Computed values

Formula	Functional	Remark	k_AF (T = 100 K) [W/m·K]	k_AF (T = 150 K) [W/m·K]	k_AF (T = 200 K) [W/m·K]	k_AF (T = 250 K) [W/m·K]	k_AF (T = 400 K) [W/m·K]	k_AF (T = 500 K) [W/m·K]
non-crystalline Se0.83Sb0.17	r²SCAN+rVV10	this method failed its lab check; its conductivities tend to be low	0.115	0.120	0.123	0.124	0.125	0.125